DFT results

| Compound | Symmetry | Case | Method | Result |
|---|---|---|---|---|
| Ga4Al2As3P3 | P3m1 | - | GGA-PBEsol | bulk modulus B 77 GPa |
| La₂AgSi | Fm3̄m | - | WC | formation energy -0.42 eV per atom |
| Ga₃Al₂Sb₅ | I4̄m2 | - | PET-OMat-S (machine-learned potential) | mean atomic volume 30.1 Å3/atom |
| LaZnSbN | R3m | on the lattice of LaZnAsN | GGA-PBEsol | basal-plane ρλ 14.14 10⁻¹⁶ Ω m²; ρλ product along [001] 24.84 10⁻¹⁶ Ω m² |